Calculated properties

Formula  Symmetry  System  Functional  Average volume per atom [A^3/atom]
MgHfPb2O6  #216  -  HSE06 hybrid DFT  14.0
CuNiO2  #12  parallel spin configuration  r2SCAN meta-GGA  9.5